{"formula": "a-InGaZnO4 (cooling rate 270 K/ps)", "case": "In atom (bonded to 5 O; 3.64 Å from the defect) at an O vacancy holding one H (charge +1; as H on metal; the missing O was bonded to 1 In, 1 Ga and 2 Zn; nearest metals Ga at 1.9 Å, In at 2.2 Å, Zn at 2.3 Å, Zn at 2.5 Å and Zn at 3.6 Å)", "xc": "HSE06 on r2SCAN geometries", "remark": "such values missed their lab check, which had only other elements; a learned potential made the glass; includes a lasting rearrangement of the glass; the sign means little, as η is near 1", "¹¹⁵In C_Q [MHz]": -187}